r2SCAN meta-GGA run on beta-Ga2O3 (C2/m) containing 3.2×10²¹ bromine atoms per cubic centimeter in place of 5.56% of its oxygen atoms, periodic array of neutral dopants, site beside 3 Ga (1 of them tetrahedral), at the undoped r2SCAN lattice (remark: not checked against measurements; forms that distort the whole host were lower) finished: mean linear lattice strain if the cell were freed = 2.086 %, lattice strain along a if the cell were freed = 2.453 %, lattice strain along b if the cell were freed = 1.806 %, lattice strain normal to a and b if the cell were freed = 1.999 %, linear lattice strain per dopant density = 6.58 Å³, calculated change in the band gap from the dopants' lattice strain alone = -0.503 eV
r2SCAN+rVV10 run on 2H-WS2 (P63/mmc) with Nb on 12.5% of the W sites (2.3×10²¹ cm⁻³), bulk layered crystal, periodic array of neutral dopants, at the undoped r2SCAN+rVV10 lattice (remark: not checked against measurements) finished: mean linear lattice strain if the cell were freed = 0.070 %, lattice strain along c if the cell were freed = -1.396 %, lattice strain perpendicular to c if the cell were freed = 0.804 %, linear lattice strain per dopant density = 0.31 Å³, calculated change in the band gap from the dopants' lattice strain alone = -0.083 eV
r2SCAN+rVV10 run on 2H-WS2 (P63/mmc) with Ta on 4.17% of the W sites (7.7×10²⁰ cm⁻³), bulk layered crystal, periodic array of neutral dopants, at the undoped r2SCAN+rVV10 lattice (remark: not checked against measurements) finished: mean linear lattice strain if the cell were freed = -0.068 %, lattice strain along c if the cell were freed = -0.827 %, lattice strain perpendicular to c if the cell were freed = 0.311 %, linear lattice strain per dopant density = -0.89 Å³, calculated change in the band gap from the dopants' lattice strain alone = -0.047 eV
r2SCAN meta-GGA run on GaAs (F-43m) with O replacing 3.12% of the As atoms (6.9×10²⁰ cm⁻³), periodically repeated neutral dopants, lattice constants fixed at the undoped r2SCAN values finished: mean linear lattice strain if the cell were freed = -0.461 %, linear lattice strain per dopant density = -6.71 Å³
r2SCAN meta-GGA run on InGaZnO4 (R3m) with Ge on 6.25% of the Zn sites (7.7×10²⁰ cm⁻³), crystal with Ga and Zn in separate layers, periodic array of neutral dopants, at the undoped r2SCAN lattice (remark: not checked against measurements) finished: mean linear lattice strain if the cell were freed = 0.217 %, lattice strain along c if the cell were freed = 0.349 %, lattice strain perpendicular to c if the cell were freed = 0.151 %, linear lattice strain per dopant density = 2.83 Å³, calculated change in the band gap from the dopants' lattice strain alone = -0.028 eV
r2SCAN meta-GGA run on SnO2:Zr (P42/mnm, 4.17% of the Sn sublattice, [Zr] = 1.1×10²¹ cm⁻³), periodically repeated neutral dopants, lattice constants fixed at the undoped r2SCAN values (remark: not checked against measurements) finished: mean linear lattice strain if the cell were freed = 0.099 %, lattice strain along c if the cell were freed = 0.088 %, lattice strain perpendicular to c if the cell were freed = 0.105 %, linear lattice strain per dopant density = 0.87 Å³, calculated change in the band gap from the dopants' lattice strain alone = -0.034 eV
r2SCAN meta-GGA run on InGaZnO4 (R3m) with Mg on 11.1% of the Zn sites (1.4×10²¹ cm⁻³), crystal with Ga and Zn in separate layers, periodic array of neutral dopants, at the undoped r2SCAN lattice (remark: not checked against measurements) finished: mean linear lattice strain if the cell were freed = -0.019 %, lattice strain along c if the cell were freed = -0.212 %, lattice strain perpendicular to c if the cell were freed = 0.078 %, linear lattice strain per dopant density = -0.14 Å³, calculated change in the band gap from the dopants' lattice strain alone = 0.007 eV
r2SCAN+rVV10 run on 2H-WS2 (P63/mmc) substitutionally doped with niobium to 3.7×10²⁰ cm⁻³ (2% of the tungsten sites), charge-neutral periodic doped supercell of the layered bulk, at the pristine r2SCAN+rVV10 lattice parameters (remark: not checked against measurements) finished: mean linear lattice strain if the cell were freed = -0.046 %, lattice strain along c if the cell were freed = -0.454 %, lattice strain perpendicular to c if the cell were freed = 0.158 %, linear lattice strain per dopant density = -1.26 Å³, calculated change in the band gap from the dopants' lattice strain alone = -0.026 eV
r2SCAN meta-GGA run on C2/m β-Ga2O3 with 1.11% Cl substitution on the O sublattice (6.3×10²⁰ dopants/cm³), periodic array of neutral dopants, site beside 3 Ga (1 of them tetrahedral), at the undoped r2SCAN lattice (remark: not checked against measurements) finished: mean linear lattice strain if the cell were freed = 0.346 %, lattice strain along a if the cell were freed = 0.309 %, lattice strain along b if the cell were freed = 0.303 %, lattice strain normal to a and b if the cell were freed = 0.427 %, linear lattice strain per dopant density = 5.46 Å³, calculated change in the band gap from the dopants' lattice strain alone = -0.083 eV
r2SCAN meta-GGA run on SiGe (F-43m) with C replacing 0.926% of the Ge atoms (2.2×10²⁰ cm⁻³), long-range-ordered alloy, regularly spaced neutral dopants, constrained to the pristine r2SCAN cell (remark: not checked against measurements) finished: mean linear lattice strain if the cell were freed = -0.206 %, linear lattice strain per dopant density = -9.49 Å³, calculated change in the band gap from the dopants' lattice strain alone = -0.010 eV
r2SCAN meta-GGA run on tellurium-doped silicon (Fd-3m) with a substitutional dopant concentration of 3.9×10²⁰ cm⁻³ (0.781 at.%), periodically repeated neutral dopants, lattice constants fixed at the undoped r2SCAN values finished: mean linear lattice strain if the cell were freed = 0.129 %, linear lattice strain per dopant density = 3.33 Å³
r2SCAN meta-GGA run on Ga-doped ZnO (P63mc, 2.08% of Zn sites substituted, 8.8×10²⁰ cm⁻³), periodically repeated neutral dopants, lattice constants fixed at the undoped r2SCAN values (remark: not checked against measurements) finished: mean linear lattice strain if the cell were freed = 0.079 %, lattice strain along c if the cell were freed = 0.166 %, lattice strain perpendicular to c if the cell were freed = 0.035 %, linear lattice strain per dopant density = 0.89 Å³, calculated change in the band gap from the dopants' lattice strain alone = -0.005 eV
r2SCAN meta-GGA run on C2/m β-Ga2O3 with 1.67% Zr substitution on the Ga sublattice (6.3×10²⁰ dopants/cm³), periodic array of neutral dopants, site beside 6 O, at the undoped r2SCAN lattice (remark: not checked against measurements) finished: mean linear lattice strain if the cell were freed = 0.317 %, lattice strain along a if the cell were freed = 0.380 %, lattice strain along b if the cell were freed = 0.323 %, lattice strain normal to a and b if the cell were freed = 0.247 %, linear lattice strain per dopant density = 4.99 Å³, calculated change in the band gap from the dopants' lattice strain alone = -0.076 eV
r2SCAN meta-GGA run on 3C-SiC (F-43m) with Sn on 0.926% of the Si sites (4.5×10²⁰ cm⁻³), periodic array of neutral dopants, at the undoped r2SCAN lattice (remark: not checked against measurements) finished: mean linear lattice strain if the cell were freed = 0.145 %, linear lattice strain per dopant density = 3.24 Å³, calculated change in the band gap from the dopants' lattice strain alone = 0.003 eV
r2SCAN meta-GGA run on Ti-doped ZnO (P63mc, 2.08% of Zn sites substituted, 8.8×10²⁰ cm⁻³), periodically repeated neutral dopants, lattice constants fixed at the undoped r2SCAN values (remark: not checked against measurements) finished: mean linear lattice strain if the cell were freed = 0.277 %, lattice strain along c if the cell were freed = 0.400 %, lattice strain perpendicular to c if the cell were freed = 0.215 %, linear lattice strain per dopant density = 3.14 Å³, calculated change in the band gap from the dopants' lattice strain alone = -0.015 eV
r2SCAN meta-GGA run on C2/m β-Ga2O3 with 2.5% Zr substitution on the Ga sublattice (9.5×10²⁰ dopants/cm³), periodic array of neutral dopants, site beside 6 O, at the undoped r2SCAN lattice (remark: not checked against measurements) finished: mean linear lattice strain if the cell were freed = 0.469 %, lattice strain along a if the cell were freed = 0.533 %, lattice strain along b if the cell were freed = 0.485 %, lattice strain normal to a and b if the cell were freed = 0.389 %, linear lattice strain per dopant density = 4.93 Å³, calculated change in the band gap from the dopants' lattice strain alone = -0.112 eV
r2SCAN meta-GGA run on SiGe (F-43m) with Sn replacing 3.12% of the Si atoms (7.3×10²⁰ cm⁻³), long-range-ordered alloy, regularly spaced neutral dopants, constrained to the pristine r2SCAN cell (remark: not checked against measurements) finished: mean linear lattice strain if the cell were freed = 0.304 %, linear lattice strain per dopant density = 4.15 Å³, calculated change in the band gap from the dopants' lattice strain alone = 0.014 eV
r2SCAN meta-GGA run on P63mc phase of GaN incorporating 2.7×10²¹ S atoms per cm³ in place of 6.25% of its N atoms, periodically repeated neutral dopants, lattice constants fixed at the undoped r2SCAN values (remark: not checked against measurements) finished: mean linear lattice strain if the cell were freed = 1.434 %, lattice strain along c if the cell were freed = 1.809 %, lattice strain perpendicular to c if the cell were freed = 1.247 %, linear lattice strain per dopant density = 5.22 Å³, calculated change in the band gap from the dopants' lattice strain alone = -0.307 eV
r2SCAN meta-GGA run on Si3Ge (P-4m2) with Bi on 12.5% of the Ge sites (1.5×10²¹ cm⁻³), ordered alloy, periodic array of neutral dopants, at the undoped r2SCAN lattice (remark: not checked against measurements; rough, as the carriers share unlike valleys) finished: mean linear lattice strain if the cell were freed = 0.612 %, lattice strain along c if the cell were freed = 0.764 %, lattice strain perpendicular to c if the cell were freed = 0.536 %, linear lattice strain per dopant density = 4.06 Å³, calculated change in the band gap from the dopants' lattice strain alone = 0.029 eV
r2SCAN meta-GGA run on InP (F-43m) with Ge replacing 3.7% of the P atoms (7.3×10²⁰ cm⁻³), ordered neutral dopants, lattice constants fixed at pristine r2SCAN+rVV10 values (remark: not checked against measurements) finished: mean linear lattice strain if the cell were freed = 0.149 %, linear lattice strain per dopant density = 2.05 Å³, calculated change in the band gap from the dopants' lattice strain alone = -0.026 eV
r2SCAN meta-GGA run on 4H-SiC (P63mc) with a substitutional Al concentration of 1.0×10²¹/cm³ (2.08% of C lattice sites), periodic array of neutral dopants, site beside 4 Si (hexagonal), at the undoped r2SCAN lattice, site symmetry 3m (remark: not checked against measurements; another form is close in energy, and other methods may prefer it) finished: mean linear lattice strain if the cell were freed = 0.631 %, lattice strain along c if the cell were freed = 0.773 %, lattice strain perpendicular to c if the cell were freed = 0.560 %, linear lattice strain per dopant density = 6.26 Å³, calculated change in the band gap from the dopants' lattice strain alone = -0.010 eV
r2SCAN+rVV10 run on 2H-WSe2 (P63/mmc) substitutionally doped with niobium to 6.7×10²⁰ cm⁻³ (4.17% of the tungsten sites), charge-neutral periodic doped supercell of the layered bulk, at the pristine r2SCAN+rVV10 lattice parameters (remark: not checked against measurements; rough, as the carriers share unlike valleys) finished: mean linear lattice strain if the cell were freed = -0.006 %, lattice strain along c if the cell were freed = -0.605 %, lattice strain perpendicular to c if the cell were freed = 0.293 %, linear lattice strain per dopant density = -0.09 Å³, calculated change in the band gap from the dopants' lattice strain alone = -0.032 eV
r2SCAN+rVV10 run on 2H-WS2 (P63/mmc) substitutionally doped with niobium to 5.7×10²⁰ cm⁻³ (3.12% of the tungsten sites), charge-neutral periodic doped supercell of the layered bulk, at the pristine r2SCAN+rVV10 lattice parameters (remark: not checked against measurements) finished: mean linear lattice strain if the cell were freed = -0.063 %, lattice strain along c if the cell were freed = -0.678 %, lattice strain perpendicular to c if the cell were freed = 0.245 %, linear lattice strain per dopant density = -1.09 Å³, calculated change in the band gap from the dopants' lattice strain alone = -0.038 eV
r2SCAN meta-GGA run on SiGe (F-43m) with Ga replacing 3.12% of the Si atoms (7.3×10²⁰ cm⁻³), long-range-ordered alloy, regularly spaced neutral dopants, constrained to the pristine r2SCAN cell (remark: not checked against measurements) finished: mean linear lattice strain if the cell were freed = 0.065 %, linear lattice strain per dopant density = 0.89 Å³, calculated change in the band gap from the dopants' lattice strain alone = 0.003 eV
r2SCAN meta-GGA run on GaN (P63mc) with S on 1.39% of the N sites (6.1×10²⁰ cm⁻³), periodic array of neutral dopants, at the undoped r2SCAN lattice (remark: not checked against measurements) finished: mean linear lattice strain if the cell were freed = 0.360 %, lattice strain along c if the cell were freed = 0.435 %, lattice strain perpendicular to c if the cell were freed = 0.322 %, linear lattice strain per dopant density = 5.89 Å³, calculated change in the band gap from the dopants' lattice strain alone = -0.076 eV
r2SCAN meta-GGA run on Si3Ge (P-4m2) with P on 2.08% of the Si sites (7.5×10²⁰ cm⁻³), ordered alloy, periodic array of neutral dopants, site beside 4 Si, at the undoped r2SCAN lattice, site symmetry -42m (remark: not checked against measurements; another form is close in energy, and other methods may prefer it; rough, as the carriers share unlike valleys) finished: mean linear lattice strain if the cell were freed = -0.136 %, lattice strain along c if the cell were freed = -0.105 %, lattice strain perpendicular to c if the cell were freed = -0.152 %, linear lattice strain per dopant density = -1.80 Å³, calculated change in the band gap from the dopants' lattice strain alone = -0.011 eV
r2SCAN meta-GGA run on InAs (F-43m) with 6.25% of the As atoms replaced by Si (1.1×10²¹ cm⁻³), ordered neutral dopants, lattice constants fixed at pristine r2SCAN+rVV10 values (remark: not checked against measurements) finished: mean linear lattice strain if the cell were freed = -0.065 %, linear lattice strain per dopant density = -0.58 Å³, calculated change in the band gap from the dopants' lattice strain alone = 0.011 eV
r2SCAN meta-GGA run on GaAs (F-43m) with B on 6.25% of the Ga sites (1.4×10²¹ cm⁻³), periodic array of neutral dopants, at the undoped r2SCAN lattice finished: mean linear lattice strain if the cell were freed = -0.962 %, linear lattice strain per dopant density = -7.01 Å³
r2SCAN meta-GGA run on P63mc phase of ZnO incorporating 2.6×10²¹ Se atoms per cm³ in place of 6.25% of its O atoms, periodically repeated neutral dopants, lattice constants fixed at the undoped r2SCAN values (remark: not checked against measurements) finished: mean linear lattice strain if the cell were freed = 1.424 %, lattice strain along c if the cell were freed = 1.660 %, lattice strain perpendicular to c if the cell were freed = 1.307 %, linear lattice strain per dopant density = 5.38 Å³, calculated change in the band gap from the dopants' lattice strain alone = -0.068 eV
r2SCAN meta-GGA run on InGaZnO4 (R3m) with Si on 25% of the Ga sites (3.1×10²¹ cm⁻³), crystal with Ga and Zn in separate layers, periodic array of neutral dopants, at the undoped r2SCAN lattice (remark: not checked against measurements) finished: mean linear lattice strain if the cell were freed = -0.147 %, lattice strain along c if the cell were freed = -0.477 %, lattice strain perpendicular to c if the cell were freed = 0.018 %, linear lattice strain per dopant density = -0.48 Å³, calculated change in the band gap from the dopants' lattice strain alone = 0.025 eV
r2SCAN meta-GGA run on 3C-SiC (F-43m) with P on 1.56% of the Si sites (7.6×10²⁰ cm⁻³), periodic array of neutral dopants, at the undoped r2SCAN lattice (remark: not checked against measurements) finished: mean linear lattice strain if the cell were freed = -0.071 %, linear lattice strain per dopant density = -0.94 Å³, calculated change in the band gap from the dopants' lattice strain alone = -0.001 eV
r2SCAN meta-GGA run on Ge-doped GaN (P63mc, 1.39% of N sites substituted, 6.1×10²⁰ cm⁻³), periodically repeated neutral dopants, lattice constants fixed at the undoped r2SCAN values (remark: not checked against measurements) finished: mean linear lattice strain if the cell were freed = 0.365 %, lattice strain along c if the cell were freed = 0.492 %, lattice strain perpendicular to c if the cell were freed = 0.301 %, linear lattice strain per dopant density = 5.98 Å³, calculated change in the band gap from the dopants' lattice strain alone = -0.080 eV